DFT results

r2SCAN meta-GGA run on CaCeY2N4 [P2/m] finished: CBM effective mass = 0.53 m_e
r2SCAN meta-GGA run on Pt5Ga [C2/m] finished: elastic stiffness constant C11 = 322 GPa, elastic stiffness constant C12 = 229 GPa, elastic stiffness constant C13 = 201 GPa, elastic stiffness constant C22 = 287 GPa, elastic stiffness constant C23 = 214 GPa, elastic stiffness constant C33 = 331 GPa